Within r2SCAN meta-GGA, a pair made of B replacing Ga and Mn replacing Ga in GaN (charge 0, C1 symmetry, local vibrational mode: the 6th highest of 9, in a phonon gap) is found to have a fraction of the mode's kinetic energy localized on the defect's B atom of 0.21, a mode kinetic energy fraction on N at 1.62 Å from the defect's B of 0.18, a mode kinetic energy fraction on N at 1.66 Å from the defect's B of 0.17, a mode kinetic energy fraction on N at 1.67 Å from the defect's B of 0.12, a mode kinetic energy fraction on N at 1.68 Å from the defect's B of 0.11 and a fraction of the mode's kinetic energy on a nearby Mn atom of 0.06.